r2SCAN meta-GGA predicts that an O atom (bonded to 2 In and 1 Ga; to 3 In and 1 Ga without the defect; 2.87 Å from the defect) at an O vacancy holding one H (charge -1; as H on metal; the missing O was bonded to 2 In and 1 Ga; nearest metals In at 1.6 Å, In at 2.0 Å, In at 2.9 Å, In at 3.5 Å and Ga at 3.5 Å) in underdense amorphous InGaZnO4 of density 5.24 g/cm³ (remark: such values missed their lab check; a learned potential made the glass; metals trap two of the electrons, and in HSE06 such forms are almost never as stable as charge +1) has a quadrupole coupling C_Q of ¹⁷O of 4.43 MHz and a field-gradient asymmetry η of 0.30.